Ba(N<sub>3</sub>)<sub>2</sub> [P2<sub>1</sub>/m, #11]; r2SCAN; shear modulus: 12 GPa; E: 34 GPa
Al<sub>2</sub>Zr<sub>2</sub>O<sub>5</sub>S<sub>2</sub> [I4/mmm, #139]; PBE; shear modulus: 75 GPa; E: 194 GPa
InCrTeO6 [P42nm]; r2SCAN; shear modulus: 96 GPa; E: 249 GPa
Ti<sub>3</sub>VB<sub>5</sub>O [Cmcm, #63], no spin; r2SCAN; shear modulus: 207 GPa; E: 492 GPa
In2Se3 [R3m]; r2SCAN+rVV10; shear modulus: 16 GPa; E: 41 GPa
ThPt<sub>2</sub>B<sub>2</sub>C [I4/mmm, #139]; r2SCAN; shear modulus: 101 GPa; E: 265 GPa
GePN<sub>3</sub> [P2<sub>1</sub>, #4]; r2SCAN; shear modulus: 95 GPa; E: 225 GPa
Zr<sub>2</sub>Pd<sub>2</sub>In [P4/mbm, #127]; r2SCAN; shear modulus: 51.4 GPa; E: 137 GPa